formula	symmetry	system	theory	remark	excess energy over the bulk crystal (0 K) [eV/atom]	excess energy per nominal surface area (0 K) [J/m²]
Al$_{3}$Sc	Pm-3m, cubic	free-standing 0.95 nm diameter [110] nanowire, modeled as a periodic Al$_{18}$Sc$_{6}$ cell of 24 atoms	PBEsol on rescaled r2SCAN geometries	not checked against measurements	0.727	1.63
NiSi	Pnma, orthorhombic	free-standing 0.17 nm thick (010) film, 1 monolayer	RPBE on rescaled r2SCAN geometries	not checked against measurements; as cut, the layer is separate chains rather than a bonded sheet; partly reconstructed from the ideal cut	1.621	1.77
NbAs	I4$_{1}$md, tetragonal	free-standing 1.13 nm thick (112) film, asymmetric slab of 10 atomic layers, Nb-terminated top surface	RPBE on rescaled r2SCAN geometries	not checked against measurements	0.313	1.58
TiAl	P4/mmm, tetragonal	free-standing 0.95 nm diameter [001] nanowire, indices of the four-atom cell, 18 atoms per repeat, as Al9Ti9	r2SCAN	not checked against measurements; magnetic here, unlike the bulk, perhaps spuriously	0.865	2.05
TiSi$_{2}$	Fddd, orthorhombic	free-standing 1.21 nm diameter [100] nanowire, axes chosen so that a < b < c, 39-atom Ti$_{13}$Si$_{26}$ repeat unit	PBEsol on rescaled r2SCAN geometries	not checked against measurements; partly reconstructed from the ideal cut	0.604	2.10
Ag	Fm-3m, cubic	free-standing 0.87 nm diameter [100] nanowire, 14 atoms per unit cell	r2SCAN	not checked against measurements	0.578	1.16
IrAl	Pm-3m, cubic	free-standing 0.81 nm diameter [111] nanowire, modeled as a periodic Al$_{10}$Ir$_{10}$ cell of 20 atoms	RPBE on rescaled r2SCAN geometries	not checked against measurements	0.930	2.20
PtAl	P2$_{1}$3, cubic	free-standing 1.03 nm thick (110) film, 18 atomic planes thick, aluminum outermost on each side, initially 0.65 Å from the aluminum–platinum plane beneath	r2SCAN	not checked against measurements	0.332	1.90